Compound  Case  Theory  Remark  Result
bare Cu(111)  RuO4 adsorbed on a full inhibitor layer of octylphosphonic acid (bound by OctPO3H2 → PC8H18O3* + ½ H2; 5.4 per nm²), 1.48 nm² cell  transition-state theory on r²SCAN+rVV10  not checked against measurements; with estimated vibrations  k$_{B}$ T² d ln k$_{des}$/dT for molecular desorption at 250 °C 0.38 eV; log10(A$_{des}$ / s⁻¹) for molecular desorption at 250 °C 15.4; decadic logarithm of the molecular desorption rate constant in s⁻¹ at 150 °C 10.8; decadic logarithm of the molecular desorption rate constant in s⁻¹ at 250 °C 11.7; decadic logarithm of the molecular desorption rate constant in s⁻¹ at 350 °C 12.3
clean (100)-oriented TiN surface  reaction [C2H5O]* + HfCl4 → Cl* + [C2H5O]HfCl3 at a full inhibitor layer of ethanol (bound by EtOH → C2H5O* + ½ H2; 6.7 per nm²), less one molecule per cell,, A = 1.78 nm², P = 10 Pa  transition-state theory on rev-vdW-DF2//r²SCAN+rVV10  not checked against measurements; from a constrained structure, not a true saddle; in the adsorbed product the ligand only bridges to the surface; the constraint may raise the top; the products lie above the transition state; with estimated vibrations  log10 of the site-normalised net rate (s⁻¹) at 150 °C, parallel reactions not considered -2.4; log10 of the site-normalised net rate (s⁻¹) at 250 °C, parallel reactions not considered -2.2; log10 of the site-normalised net rate (s⁻¹) at 350 °C, parallel reactions not considered -2.0
amorphous Al2O3 with 7.2 F per nm²  reaction Hf(OtBu)4 → Hf(OtBu)3* + OtBu* (Hf(OtBu)4 = tetrakis(tert-butoxo)hafnium), 2.22 nm² cell, gas at 10 Pa  transition-state theory on optB88-vdW//r²SCAN+rVV10  r2SCAN+rVV10 missed its lab check on sticking probabilities; a higher saddle may lie on the way; an unconfirmed saddle; includes a rearrangement of the surface; one patch of a glass that a learned potential made; the slab has a lower form; with estimated vibrations  log10 of the site-normalised net rate (s⁻¹) at 150 °C, parallel reactions not considered 4.1; log10 of the site-normalised net rate (s⁻¹) at 250 °C, parallel reactions not considered 4.0; log10 of the site-normalised net rate (s⁻¹) at 350 °C, parallel reactions not considered 4.0; log10 of the site-normalised net rate (s⁻¹) at 450 °C, parallel reactions not considered 4.0
surface-chlorinated ($\bar{1}$11)-oriented monoclinic HfO$_{2}$ carrying 2.3 terminally bound and 6.9 bridge-bonded Cl per nm²  reaction Cl* + Hf(OtBu)4 → OtBu* + HfCl(OtBu)3 (Hf(OtBu)4 = tetrakis(tert-butoxo)hafnium), lateral cell area: 1.31 nm²  r²SCAN+rVV10  includes the strain of a crowded layer  bond distance of the new O-Hf bond in the final state 1.92 Å
a-SiO$_{2}$ with an OH site density of 4.1 sites/nm²  reaction O-H* + Mo(MeCp)(CO)2(NO) → O-Mo(CO)2(NO)* + MeCpH (Mo(MeCp)(CO)2(NO) = dicarbonyl(methylcyclopentadienyl)(nitrosyl)molybdenum) at a full inhibitor layer of (dimethylamino)trimethylsilane (bound by SiMe3(NMe2) + H* → SiC3H9* + C2H7N; 2.8 per nm²), less one molecule per cell,, lateral cell area: 1.45 nm²  HSE06-D3(BJ)//r²SCAN+rVV10  not checked against measurements; from a constrained structure, not a true saddle; one patch of a glass that a learned potential made; the slab has a lower form  ΔE$_{TS}$ (vs. separated reactants) 0.56 eV; surface reaction barrier starting from the adsorbed state 1.36 eV; ΔE$_{TS}$ = E$_{TS}$(with inhibitor) − E$_{TS}$(without inhibitor), best site on each surface 0.02 eV
0.50 ML O/Mo(110) in the (2×1) phase (3-fold hollow sites)  reaction [C4H9S]* + MoCl5 → Cl* + [C4H9S]MoCl4* at a full inhibitor layer of butanethiol (bound by BuSH → C4H9S* + ½ H2; 5.0 per nm²), less one molecule per cell,, lateral cell area: 1.82 nm²  rev-vdW-DF2//r²SCAN+rVV10  not checked against measurements; the reference layer relaxed to a lower form  ΔE$_{rxn}$ (separated reactants → adsorbed products) -1.17 eV; ΔE$_{r}$ for non-interacting reactants going to non-interacting products 0.31 eV
clean ruthenium (0001) surface  reaction [C4H9S]* + HfCp2Me2 → Me* + [C4H9S]Hf(C5H5)2Me (HfCp2Me2 = bis(cyclopentadienyl)dimethylhafnium) at a full inhibitor layer of butanethiol (bound by BuSH → C4H9S* + ½ H2; 5.7 per nm²), A = 1.57 nm², P = 10 Pa  transition-state theory on rev-vdW-DF2//r²SCAN+rVV10  not checked against measurements; an inhibitor lifts off the surface, over an unknown barrier; from a constrained structure, not a true saddle; the final products' energy is unknown; with estimated vibrations  log10 of the site-normalised net rate (s⁻¹) at 150 °C, parallel reactions not considered -78.2; log10 of the site-normalised net rate (s⁻¹) at 250 °C, parallel reactions not considered -63.9; log10 of the site-normalised net rate (s⁻¹) at 350 °C, parallel reactions not considered -54.2
Cu2O(100) with 5.6 bridging OH per nm² (a model of copper's native oxide), carrying the product of O-H* + Ru(EtCp)(dmpd) → O-Ru(EtCp)* + Hdmpd  reaction Ru(EtCp)* + H2 → RuH* + EtCpH, 1.43 nm² cell, gas at 10 Pa  transition-state theory on optB88-vdW//r²SCAN+rVV10  not checked against measurements; a spin crossing wasn't calculated; the precursor's own reaction is doubtful; the product can fall back, so it assumes a further step that takes 1 s  log10 of the site-normalised net rate (s⁻¹) at 150 °C, parallel reactions not considered -12.6; log10 of the site-normalised net rate (s⁻¹) at 250 °C, parallel reactions not considered -12.2; log10 of the site-normalised net rate (s⁻¹) at 350 °C, parallel reactions not considered -12.0; log10 of the site-normalised net rate (s⁻¹) at 450 °C, parallel reactions not considered -10.2
H-passivated Si(110) surface, one H on each outermost Si atom, against amorphous SiO$_{2}$ with an OH density of 4.1 per nm²  initial uptake of GeCl4 with no inhibitor, precursor partial pressure 10 Pa  transition-state theory on r²SCAN+rVV10 (no better than guessing on published processes)  this method missed its lab check on sticking probabilities; first steps on ideal surfaces, not a film's selectivity; one patch of a glass that a learned potential made; the limits are for a further step that takes 1 s or no time; the reference surface relaxed to a lower form; the slab has a lower form; this approach missed its lab check on selectivity; uptake on SiO2 may be too high  lower bound of log₁₀(r$_{A}$/r$_{B}$) with A = H-terminated Si(110) and B = SiO$_{2}$ at 400 °C -12.4; lower bound of log₁₀(r$_{A}$/r$_{B}$) with A = H-terminated Si(110) and B = SiO$_{2}$ at 500 °C -10.7; lower bound of log₁₀(r$_{A}$/r$_{B}$) with A = H-terminated Si(110) and B = SiO$_{2}$ at 600 °C -9.4; upper limit of log10 of the uptake rate on H-terminated Si(110) over that on SiO$_{2}$ at 400 °C -7.9; upper limit of log10 of the uptake rate on H-terminated Si(110) over that on SiO$_{2}$ at 500 °C -6.8; upper limit of log10 of the uptake rate on H-terminated Si(110) over that on SiO$_{2}$ at 600 °C -5.9
uncovered cubic TaN(100) in a distorted form  reaction RuCpEt(CO)2 → Ru(C5H5)(CO)2* + Et* (RuCpEt(CO)2 = dicarbonyl(cyclopentadienyl)(ethyl)ruthenium), lateral cell area: 1.54 nm²  optB88-vdW//r²SCAN+rVV10  r2SCAN+rVV10 missed its lab check on barriers; a structure isn't fully relaxed; its electronic state is in doubt; the ideal slab's distortion is peculiar to this cell  surface reaction barrier starting from the adsorbed state 0.62 eV; ΔE$_{TS}$ (vs. separated reactants) -2.04 eV
clean tungsten (110) surface  reaction Ru(tmm)(CO)3 → C7H5O3Ru* + H* (by C-H scission; Ru(tmm)(CO)3 = tricarbonyl(trimethylenemethane)ruthenium) at a full inhibitor layer of aniline (bound by aniline → C6H6N* + ½ H2; 2.7 per nm²), lateral cell area: 1.48 nm²  r²SCAN+rVV10  an unconfirmed saddle  r‡(C–H) for the reacting atoms 1.36 Å; r‡(H–W) for the reacting atoms 1.95 Å; r‡(C–W) for the reacting atoms 2.29 Å
non-crystalline Si$_{3}$N$_{4}$ with 4.3 surface NH$_{2}$ and 4.3 surface NH per square nanometer  reaction [C7H5O2]* + MoO2Cl2 → Cl* + [C7H5O2]MoO2Cl at a full inhibitor layer of benzoic acid (bound by PhCOOH + NH2* → C7H5O2* + NH3; 4.3 per nm²), less one molecule per cell,, lateral cell area: 1.16 nm²  optB88-vdW//r²SCAN+rVV10  not checked against measurements; an unconfirmed saddle; its edge-sharing tetrahedra may be unusually reactive; one patch of a glass that a learned potential made; the slab has a lower form  ΔE$_{TS}$ (vs. separated reactants) 1.24 eV; surface reaction barrier starting from the adsorbed state 2.00 eV
Si(100) (2×1) reconstructed surface with every dimer atom capped by one Cl  reaction MoCl5 → MoCl4(Cl)* + Cl* (in which the surface's Si-Cl bond parts, with what it took from the surface in brackets), A = 1.18 nm², P = 10 Pa  transition-state theory on HSE06-D3(BJ)//r²SCAN+rVV10  r2SCAN+rVV10 missed its lab check on sticking probabilities  Arrhenius activation energy of the reaction from the adsorbed state at 250 °C 0.81 eV; log k (base 10, k in s⁻¹) for the surface reaction from the adsorbed state at 250 °C 3.3; base-10 logarithm of the reverse rate coefficient in s⁻¹ at 250 °C 4.1; log10 of the gross forward rate per site in s⁻¹ at 250 °C, not corrected for the reverse reaction -5.1